Computed values

- (di-sec-butylamino)silane adsorbed on bare Cu(111), coverage 1.14 per nm², intact: r2SCAN+rVV10 shortest Si_ads–Cu_surf bond distance 2.35 Å, shortest H_ads–Cu_surf bond distance 1.61 Å, largest change in Si-H bond length on adsorption 0.185 Å, largest change in Si-N bond length on adsorption 0.031 Å, largest change in C-N bond length on adsorption 0.016 Å